{"compound": "beta-silicon nitride", "space_group": "P63/m, #176", "experiment": "a = 7.608, c = 2.911 Å (β), density = 3190 kg/m³ (β, theoretical pore-free density)", "method": "DFT (PBE)", "length of lattice vector a [angstrom]": 7.664, "cell parameter along the c axis [angstrom]": 2.926, "mass per unit volume [g/cc]": 3.130, "mean nearest-neighbour distance [angstrom]": 1.745, "average distance from Si to its 4 nearest neighbors [angstrom]": 1.747}
{"compound": "Ga3AlN4", "space_group": "Pm", "method": "DFT (PBE)", "length of lattice vector a [angstrom]": 5.198, "unit-cell edge length b [angstrom]": 3.198, "cell parameter along the c axis [angstrom]": 5.537, "mass per unit volume [g/cc]": 5.272, "mean nearest-neighbour distance [angstrom]": 1.936, "β angle of the conventional unit cell [degrees]": 90.05}
{"compound": "Mo4NbP6Ta", "space_group": "Cm, #8", "method": "DFT (r2SCAN)", "length of lattice vector a [angstrom]": 11.31, "unit-cell edge length b [angstrom]": 6.449, "cell parameter along the c axis [angstrom]": 5.660}
{"compound": "GeSb2Se2Te2", "space_group": "R3m, #160", "method": "rev-vdW-DF2", "length of lattice vector a [angstrom]": 4.163, "cell parameter along the c axis [angstrom]": 39.86}
{"compound": "N3Nb2RuW", "space_group": "Imm2, #44", "method": "DFT (PBEsol)", "length of lattice vector a [angstrom]": 4.218, "unit-cell edge length b [angstrom]": 4.252, "cell parameter along the c axis [angstrom]": 8.686, "mass per unit volume [g/cc]": 10.93, "mean nearest-neighbour distance [angstrom]": 2.117, "minimum atomic pair distance r_min [angstrom]": 2.073}
{"compound": "ClLiO6Pd", "space_group": "P312, #149", "method": "DFT (PBE)", "length of lattice vector a [angstrom]": 4.877, "cell parameter along the c axis [angstrom]": 4.726}
{"compound": "AgCu2Se4Ta", "space_group": "P-42m, #111", "system": "Sn_Ta, 1 in 4", "method": "DFT (PBEsol)", "length of lattice vector a [angstrom]": 5.643, "cell parameter along the c axis [angstrom]": 6.034, "⟨d_NN⟩ (dopant site, 4-fold coordination) [angstrom]": 2.582, "volume change per atom [%]": 0.120}
{"compound": "AuLa2Pt3Si4", "space_group": "C2, #5", "method": "DFT (PBEsol)", "length of lattice vector a [angstrom]": 6.147, "unit-cell edge length b [angstrom]": 9.896, "cell parameter along the c axis [angstrom]": 6.115}
{"compound": "Cd2SSe", "space_group": "P-4m2, #115", "system": "Mn_Cd, 25% Mn", "method": "DFT (PBEsol)", "length of lattice vector a [angstrom]": 4.157, "cell parameter along the c axis [angstrom]": 5.858, "⟨d_NN⟩ (dopant site, 4-fold coordination) [angstrom]": 2.432, "volume change per atom [%]": -4.413}
{"compound": "GaIn2O6Sc", "space_group": "R3, #146", "method": "DFT (PBE)", "length of lattice vector a [angstrom]": 5.380, "cell parameter along the c axis [angstrom]": 14.40}
{"compound": "InGaS2", "space_group": "R3m", "method": "PBE+D3(BJ)", "length of lattice vector a [angstrom]": 3.728, "cell parameter along the c axis [angstrom]": 23.59, "mass per unit volume [g/cc]": 4.362, "mean nearest-neighbour distance [angstrom]": 2.445, "average interlayer spacing [angstrom]": 7.864}
{"compound": "GeSi3Ti2", "space_group": "C2, #5", "system": "As_Si (next to 5 Si and 5 Ti), 5.56% As", "method": "DFT (PBE)", "length of lattice vector a [angstrom]": 4.885, "unit-cell edge length b [angstrom]": 8.389, "cell parameter along the c axis [angstrom]": 4.959, "⟨d_NN⟩ (dopant site, 10-fold coordination) [angstrom]": 2.746, "volume change per atom [%]": 0.571}